[GGA-PBEsol] Fe4Pt3Ni in P4/mmm: lowest zone-center optical phonon frequency (negative if imaginary) = 57.36 1/cm
[MACE-MPA-0+D3(BJ) (machine-learned potential)] LuHOSe in P21/m: lowest zone-center optical phonon frequency (negative if imaginary) = 65.52 1/cm
[PET-OMat-S (machine-learned potential)] InSnSe3 in P-1: lowest zone-center optical phonon frequency (negative if imaginary) = 43.19 1/cm
[PET-OMAD-S (machine-learned potential)] Ti2CAs in R-3m (remark: doubtful: it relaxed to a cell whose proportions differ from the given one's by over 8%): lowest zone-center optical phonon frequency (negative if imaginary) = 142.6 1/cm
[GGA-PBEsol] Cs2KI3 in P-3m1: lowest zone-center optical phonon frequency (negative if imaginary) = 34.21 1/cm
[PET-OMat-S (machine-learned potential)] SrPt2GaGe in P4/nmm: lowest zone-center optical phonon frequency (negative if imaginary) = 42.63 1/cm
[GGA-PBEsol] BaMgPtGe2 in I-4m2: lowest zone-center optical phonon frequency (negative if imaginary) = 62.03 1/cm
[MACE-MPA-0 (machine-learned potential)] Y4SiSe3 in I4/mmm: lowest zone-center optical phonon frequency (negative if imaginary) = 79.73 1/cm
[PET-OMat-S (machine-learned potential)] Ta4Nb5 in P-3m1: lowest zone-center optical phonon frequency (negative if imaginary) = 65.44 1/cm
[GGA-PBEsol] YFeGe in I4/mmm: lowest zone-center optical phonon frequency (negative if imaginary) = 121.1 1/cm
[rVV10] WMoSe2Te2 in Cm: lowest zone-center optical phonon frequency (negative if imaginary) = 78.42 1/cm
[rigid-ion Morse (force field)] BaSr2Fe2O6 in I4/mmm (remark: not the ground state): lowest zone-center optical phonon frequency (negative if imaginary) = 70.53 1/cm
[MACE-MPA-0 (machine-learned potential)] Mg3RhAg2 in P-3m1: lowest zone-center optical phonon frequency (negative if imaginary) = 54.07 1/cm
[MACE-MPA-0 (machine-learned potential)] RhCo3 in P4/mmm: lowest zone-center optical phonon frequency (negative if imaginary) = 123.6 1/cm
[MACE-MPA-0 (machine-learned potential)] La5SnTe4 in I4/m: lowest zone-center optical phonon frequency (negative if imaginary) = 50.68 1/cm
[GGA-PBEsol] Pd7Cu4Ga in P-3m1: lowest zone-center optical phonon frequency (negative if imaginary) = 58.04 1/cm